Ag2ZnSiS2Te2 (C2) / r2SCAN+SOC / hole mass (harmonic mean over directions): 0.858 m_e
Sc3Al3N2O6 (C2/m, #12) / r2SCAN+D3(BJ)-ATM / hole mass (harmonic mean over directions): 1.436 m_e
Zn5STe4 (I-4, #82) / r²SCAN / hole mass (harmonic mean over directions): 0.283 m_e
BaSrTlTaO6 (F-43m) / HSE06 (remark: doubtful) / hole mass (harmonic mean over directions): 0.589 m_e
Na3VS2Se2 (Fmm2, #42) / PBEsol / hole mass (harmonic mean over directions): 0.558 m_e / shear modulus (Hill average): 9.02 GPa / Young's modulus (Hill average): 24.12 GPa / Poisson's ratio (Hill average): 0.337 / longitudinal speed of sound in a polycrystal: 3.425 km/s
Ag2HfI6 (R-3, #148) / rVV10 / hole mass (harmonic mean over directions): 0.752 m_e / shear modulus (Hill average): 8.25 GPa / Young's modulus (Hill average): 21.83 GPa / elastic constant C11: 37.12 GPa / elastic constant C12: 20.39 GPa
Cs4SeTe (R-3m, #166) / r²SCAN (remark: doubtful) / hole mass (harmonic mean over directions): 2.341 m_e
Ge6S5Se (C2/m, #12) / HLE17 / hole mass (harmonic mean over directions): 0.095 m_e
Ga2Sc2AlN5 (R3m) / r²SCAN / hole mass (harmonic mean over directions): 0.691 m_e
Pb3HgSeTe3 (Amm2, #38) / BLYP (remark: doubtful: it relaxed to a cell whose proportions differ from the given one's by over 8%) / hole mass (harmonic mean over directions): 0.320 m_e
LiAgAl2Te4 (I-4, #82) / r²SCAN / hole mass (harmonic mean over directions): 0.450 m_e
SrInAlTe4 (P4/nbm, #125) / r²SCAN / hole mass (harmonic mean over directions): 0.609 m_e
CsAu2Cl2I (P2_1/m, #11) / PBEsol (remark: doubtful: two programs disagree under PBEsol) / hole mass (harmonic mean over directions): 1.546 m_e
Pb3Mg3Se5Te (P3m1) / r²SCAN / hole mass (harmonic mean over directions): 1.378 m_e
K3RbCl4F4 (Amm2) / r²SCAN (remark: doubtful) / hole mass (harmonic mean over directions): 3.401 m_e
MgHgZn2S4 (P3m1, #156) / LDA / hole mass (harmonic mean over directions): 0.366 m_e